Within B2GP-PLYP-D3(BJ)//ωB97X-D3(BJ), electron-impact ion-pair formation from gas-phase W(CF3)Cl5 giving W(CF3)Cl4⁺ and Cl⁻ (remark: not checked against measurements) is found to have a thermochemical reaction threshold ΔE(0 K) of 7.14 eV.
Within B2GP-PLYP-D3(BJ)//ωB97X-D3(BJ), the AsOF2 + F⁺ + 2e⁻ channel in the electron ionization of gas-phase AsOF3 (remark: not checked against measurements) is found to have a thermochemical reaction threshold ΔE(0 K) of 21.86 eV.
the gas-phase ion-pair formation e⁻ + GeMeF3 → GeMeF2⁺ + F⁻ + e⁻ was studied in PBE0-D3(BJ)//ωB97X-D3(BJ) (remark: not checked against measurements), where its thermochemical reaction threshold ΔE(0 K) equals 10.41 eV.
Within CCSD(T)//ωB97X-D3(BJ), the gas-phase ion-pair formation e⁻ + Ru(CO)(NH3) → Ru(CO)⁻ + NH3⁺ + e⁻ (remark: not checked against measurements; spin-contaminated) is found to have a thermochemical reaction threshold ΔE(0 K) of 10.07 eV.
the gas-phase ion-pair formation e⁻ + BCl2(OEt) → BCl2⁻ + OEt⁺ (rearranged) + e⁻ was studied in r2SCAN-D4//ωB97X-D3(BJ) (remark: not checked against measurements), where its thermochemical reaction threshold ΔE(0 K) equals 10.78 eV.
the gas-phase ion-pair formation e⁻ + GaBr3(SMe2) → GaBr2(SMe2)⁺ + Br⁻ + e⁻ was studied in r2SCAN-D4//ωB97X-D3(BJ) (remark: not checked against measurements), where its thermochemical reaction threshold ΔE(0 K) equals 6.83 eV.
Within r2SCAN-D4//ωB97X-D3(BJ), the gas-phase dissociative ionization e⁻ + Ni(dmap) → Ni + dmap⁺ (rearranged) + 2 e⁻ (dmap: 1-dimethylamino-2-propoxo) (remark: not checked against measurements; the double hybrid and the other functionals disagree; an electronic state is unsure) is found to have a thermochemical reaction threshold ΔE(0 K) of 8.70 eV.
BH⁻ formation through loss of neutral AsH3 in DEA to gaseous BH(AsH3) was studied in ωB97M-V//ωB97X-D3(BJ) (remark: not checked against measurements; a ground state's spin is unsure; a species has a lower, rearranged form; the neutral has a lower form), where its thermochemical reaction threshold ΔE(0 K) equals 0.03 eV.
Within B2GP-PLYP-D3(BJ)//ωB97X-D3(BJ), the gas-phase dissociative ionization e⁻ + TiF3 → TiF2 + F⁺ + 2 e⁻ (remark: not checked against measurements) is found to have a thermochemical reaction threshold ΔE(0 K) of 23.68 eV.
the gas-phase dissociative electron attachment e⁻ + BMe2Br → BMeBr⁻ + CH3 was studied in PBE0-D3(BJ)//ωB97X-D3(BJ) (remark: not checked against measurements), where its thermochemical reaction threshold ΔE(0 K) equals 3.74 eV.
Cl atom elimination from BFCl2 upon gas-phase electron capture to leave the BFCl⁻ anion was studied in PBE0-D3(BJ)//ωB97X-D3(BJ) (remark: not checked against measurements), where its thermochemical reaction threshold ΔE(0 K) equals 3.92 eV.
Within r2SCAN-D4//ωB97X-D3(BJ), dissociative electron capture by gaseous RhCl4 to give RhCl3 + Cl⁻ (remark: not checked against measurements; a ground state's spin is unsure) is found to have a thermochemical reaction threshold ΔE(0 K) of -1.18 eV.
Within B2GP-PLYP-D3(BJ)//ωB97X-D3(BJ), the gas-phase dissociative ionization e⁻ + MoSCl2 → MoSCl⁺ + Cl + 2 e⁻ (remark: not checked against measurements; spin-contaminated) is found to have a thermochemical reaction threshold ΔE(0 K) of 12.43 eV.
the gas-phase dissociative ionization e⁻ + GaCl2(SMe) → GaCl(SMe) + Cl⁺ + 2 e⁻ was studied in CCSD(T)//ωB97X-D3(BJ) (remark: not checked against measurements), where its thermochemical reaction threshold ΔE(0 K) equals 17.16 eV.
the gas-phase dissociative ionization e⁻ + AlMe(hfac) → Al(hfac)⁺ + CH3 + 2 e⁻ (hfac: hexafluoroacetylacetonato) was studied in PBE0-D3(BJ)//ωB97X-D3(BJ) (remark: not checked against measurements), where its thermochemical reaction threshold ΔE(0 K) equals 10.75 eV.
Within PBE0-D3(BJ)//ωB97X-D3(BJ), electron-impact ion-pair formation from gas-phase RuOI giving RuO⁺ and I⁻ (remark: not checked against measurements; a ground state's spin is unsure) is found to have a thermochemical reaction threshold ΔE(0 K) of 8.39 eV.